| Formula | System | Method | Result |
|---|---|---|---|
| the third transition state in the aqueous cleavage of the Si-O bond of SiF3-OSi(OH)F2 (a cluster model of SiO2) by H3PO4 | 3 further explicit waters, etchant at 1 mol/L, associative path; at this point: Si-O breaks and H transfer | ωB97M-V/SMD//B3LYP-D4 | IAO atomic charge at the Si centre 2.04 e; IAO charge q(O) of the leaving atom -0.93 e |
| fourth transition state in the aqueous cleavage of the Si-Ge bond of Si(GeH3)F2-GeH3 (a cluster model of SiGe) by HF2⁻ | 3 further explicit waters, etchant at 1 mol/L, associative path; at this point: H transfer | ωB97M-V/SMD//B3LYP-D4 | IAO atomic charge at the Si centre 1.72 e; IAO charge q(Ge) of the leaving atom -0.25 e |
| the third transition state in the aqueous cleavage of the Si-Si bond of SiH(SiH3)(OH)-SiH3 (a cluster model of silicon) by OH⁻ | 3 further explicit waters, etchant at 1 mol/L, associative path; at this point: H transfer | ωB97M-V/SMD//B3LYP-D4 | IAO atomic charge at the Si centre 1.22 e; IAO charge q(Si) of the leaving atom -0.03 e |
| third transition state in the aqueous cleavage of the Si-H bond of SiH(SiH3)2-H (a cluster model of silicon) by OH⁻ with N(CH3)4⁺ | 3 further explicit waters, etchant at 1 mol/L, its parts already together, associative path; at this point: H transfer | ωB97M-V/SMD//B3LYP-D4 | IAO atomic charge at the Si centre 0.69 e; IAO charge q(H) of the leaving atom -0.44 e |
| second intermediate in the aqueous cleavage of the Si-Ge bond of Si(OSiH3)2(GeH3)-GeH3 (a cluster model of SiGe under its native oxide) by OH⁻ | 3 further explicit waters, etchant at 1 mol/L, associative path; at this point: with the bond broken and a new group on the center | ωB97M-V/SMD//B3LYP-D4 | IAO atomic charge at the Si centre 1.55 e; IAO charge q(Ge) of the leaving atom -0.42 e |
| second intermediate in the aqueous cleavage of the Si-Si bond of Si(GeH3)(SiH3)(OH)-SiH3 (a cluster model of SiGe) by OH⁻ | 3 further explicit waters, etchant at 1 mol/L, associative path; at this point: with the bond broken and a new group on the center | ωB97M-V/SMD//B3LYP-D4 | IAO atomic charge at the Si centre 1.09 e; IAO charge q(Si) of the leaving atom -0.25 e |
| third saddle point along the reaction path for Si–Sn bond rupture by HF in water-solvated Si(OH)3-SnH3 (cluster model for SiGeSn) | 3 further explicit waters, etchant at 1 mol/L, associative path; at this point: H transfer | ωB97M-V/SMD//B3LYP-D4 | IAO atomic charge at the Si centre 2.00 e; IAO charge q(Sn) of the leaving atom 0.14 e |
| third transition state in the aqueous cleavage of the Si-Ge bond of SiH2(GeH3)-GeH3 (a cluster model of SiGe) by water | 3 further explicit waters, in pure water, associative path; at this point: 2 H transfers | ωB97M-V/SMD//B3LYP-D4 | IAO atomic charge at the Si centre 0.89 e; IAO charge q(Ge) of the leaving atom -0.12 e |
| intermediate in the aqueous cleavage of the Si-Sn bond of SiH2(OH)-SnH3 (a cluster model of SiGeSn) by water | 3 further explicit waters, in pure water, direct path with no adduct; at this point: with the bond broken and a new group on the center | ωB97M-V/SMD//B3LYP-D4 | IAO atomic charge at the Si centre 1.38 e; IAO charge q(Sn) of the leaving atom -0.03 e |
| fourth transition state in the aqueous cleavage of the Si-Si bond of SiHF2-SiH3 (a cluster model of silicon) by HF2⁻ | 3 further explicit waters, etchant at 1 mol/L, associative path; at this point: 2 H transfers | ωB97M-V/SMD//B3LYP-D4 | IAO atomic charge at the Si centre 1.80 e; IAO charge q(Si) of the leaving atom -0.23 e |
| Int2 (Si(GeH3)(OH)2-GeH3 + NH3, Si–Ge cleavage, SiGe cluster model, aq.) | 3 further explicit waters, etchant at 1 mol/L, associative path; at this point: with the bond broken and a new group on the center | ωB97M-V/SMD//B3LYP-D4 | IAO atomic charge at the Si centre 1.50 e; IAO charge q(Ge) of the leaving atom -0.39 e; Wiberg bond index of the newly formed Si–N bond 0.56 |
| the third intermediate in the aqueous cleavage of the Si-Si bond of Si(OSiH3)3-SiH3 (a cluster model of silicon under its native oxide) by water | 3 further explicit waters, in pure water, associative path; at this point: with the bond broken and a new group on the center | ωB97M-V/SMD//B3LYP-D4 | IAO atomic charge at the Si centre 1.93 e; IAO charge q(Si) of the leaving atom -0.21 e |
| second intermediate in the aqueous cleavage of the Si-Si bond of Si(OH)3-SiH3 (a cluster model of silicon) by F⁻ | 4 further explicit waters, etchant at 1 mol/L, associative path; at this point: with the bond broken and a new group on the center | ωB97M-V/SMD//B3LYP-D4 | IAO atomic charge at the Si centre 1.99 e; IAO charge q(Si) of the leaving atom -0.27 e; Wiberg bond index of the newly formed Si–F bond 0.61 |
| third transition state in the aqueous cleavage of the Si-Si bond of SiH2(OH)-SiH2PH2 (a cluster model of phosphorus-doped silicon) by OH⁻ | 3 further explicit waters, etchant at 1 mol/L, associative path; at this point: H transfer | ωB97M-V/SMD//B3LYP-D4 | IAO atomic charge at the Si centre 1.35 e; IAO charge q(Si) of the leaving atom 0.05 e |
| third transition state in the aqueous cleavage of the Si-H bond of SiH-H on an edge of a ten-atom cage cut from silicon and capped with H, as on a (100) face (a cluster model of silicon) by OH⁻ | 3 further explicit waters, etchant at 1 mol/L, associative path; at this point: H transfer | ωB97M-V/SMD//B3LYP-D4 | IAO atomic charge at the Si centre 0.74 e; IAO charge q(H) of the leaving atom -0.44 e |
| the third transition state in the aqueous cleavage of the Si-Si bond of Si(OH)3-SiH3 (a cluster model of silicon) by water | 1 further explicit water, in pure water, associative path; at this point: 2 H transfers | ωB97M-V/SMD//B3LYP-D4 | IAO atomic charge at the Si centre 1.93 e; IAO charge q(Si) of the leaving atom 0.00 e |